When La incorporated on the Hf sublattice next to the Li interstitial in baddeleyite-type HfO₂ (charge +1, spin 1/2, about C1 symmetry, nucleus: La with 7 O at 2.23 to 2.47 Å, part of the defect, 4.44 Å from the atom with the most spin) is calculated with PBEsol on HSE06 geometries, the net spin on the atom (in its Voronoi cell) is 0.015 electrons. We ran DD-PBE0 on HSE06 geometries on Be incorporated on the Si sublattice next to Mg incorporated on the Si sublattice in 4H-CSi (4H polytype, charge 0, spin 1, on the hexagonal site of Si and the hexagonal site of Si, about C1 symmetry, nucleus: Si with 4 C at 1.84 to 1.90 Å, 1.87 Å from the atom with the most spin) (remark: may be spin-contaminated) and found that its net spin on the atom (in its Voronoi cell) is 0.007 electrons.